Simulation summary

Calculations on NaBaSb (P-62m) with PBE yield a net magnetic moment of 0.00 μB/atom. Calculations on Li3Fe3Te2O12 (P1) with r2SCAN yield a net magnetic moment of 0.25 μB/atom. With r2SCAN+rVV10, we obtain for norbergite-type Al3BO6 a net magnetic moment of 0.00 μB/atom. With r2SCAN, we obtain for LaLuAg2Au2 (Imm2, #44) a net magnetic moment of 0.00 μB/atom.